Calculated properties

According to a mean-field microkinetic model on optB88-vdW//rev-vdW-DF2 (worse than guessing on published processes), thermal three-pulse ALD of Ru on Ru(10$\bar{1}$5): Ru(PhEt)(chd) first, O$_{2}$ second, H$_{2}$ third (doses: 10 Pa for 2 s then 100 Pa for 10 s then 100 Pa for 10 s, with 5 s purges, PhEt: ethylbenzene, chd: 1,3-cyclohexadiene) (remark: this model missed its lab check; every site acts as a step edge in the model; the precursor already loosens a ligand as it lands; the model has no sink for the precursor's carbon, so any that stays limits growth; no sign that the precursor is stable; near this end, a gap in growth may be false, as a full layer can jam in the model) has a T$_{max}$ of the ALD window (temperature scan from 50 to 400 °C) of 50 °C. According to a mean-field microkinetic model on r2SCAN+rVV10//rev-vdW-DF2 (worse than guessing on published processes), thermal ALD of Ni on Ni(111) from Ni(CH2CHCH2)2, then NH3, then H2 (doses: 10 Pa for 2 s then 100 Pa for 10 s then 100 Pa for 10 s, with 5 s purges) (remark: this model missed its lab check; the model has no sink for the precursor's carbon, so any that stays limits growth; no sign that the precursor is stable) has a T$_{max}$ of the ALD window (temperature scan from 50 to 400 °C) of 325 °C.